Simulation summary

G₀W₀@r2SCAN, with spin-orbit coupling where it matters, at 300 K predicts that chalcopyrite ZnGeAs2 (start: r²SCAN, carriers: holes) has a m*_DOS (holes, G0W0) of 0.33 m_0.